Calculated properties

Crystal & Theory & Remark & Electron barrier [eV] & Hole barrier [eV] \\
\hline
tantalum nitride (11$\bar{2}$0) [P$\bar{6}$m2] on a ferroelectric orthorhombic zirconia(210) substrate & r2SCAN+rVV10 with HSE06 band edges & this method failed a lab check: a barrier's change between two metals on one substrate & 1.17 & 4.33 \\